Simulation summary

| formula | space group | case | expt. | theory | remark | result |
|---|---|---|---|---|---|---|
| B-V2O5 | C2/c | +4.5% shear strain between [001] and [010] | unstrained V2O5 (Pmmn): electronic permittivity = 4, refractive index = 2.42 | r2SCAN+D3(BJ) | - | mean electronic relative permittivity 7.830; long-wavelength refractive index (mean over directions) 2.798 |
| Cs2KOI | P4/mmm | - | - | r2SCAN+D4 | doubtful | mean electronic relative permittivity 3.116; long-wavelength refractive index (mean over directions) 1.765 |
| NbIrSi | F-43m | - | - | DFT (PBEsol) | doubtful | mean electronic relative permittivity 21.10; long-wavelength refractive index (mean over directions) 4.593 |
| SrLaAuSTe2 | Cmcm | -1.6% (001) biaxial strain | - | r2SCAN meta-GGA | doubtful | mean electronic relative permittivity 8.537; long-wavelength refractive index (mean over directions) 2.922 |
| K2AgRhF6 | Fm-3m | - | - | r2SCAN+D3(BJ) | - | mean electronic relative permittivity 3.219; long-wavelength refractive index (mean over directions) 1.794; birefringence (extraordinary less ordinary index) 0.000 |
| Sc2AsPO6 | R3m | - | - | r2SCAN+D3(BJ)-ATM | - | mean electronic relative permittivity 3.657; long-wavelength refractive index (mean over directions) 1.912; birefringence (extraordinary less ordinary index) -0.126 |
| Hf3ZrO8 | P1 | - | - | DFT (PBEsol) | - | mean electronic relative permittivity 5.040; long-wavelength refractive index (mean over directions) 2.245 |
| CsBe2Cl5 | C2 | - | - | DFT (PBEsol) | - | mean electronic relative permittivity 2.776; long-wavelength refractive index (mean over directions) 1.666 |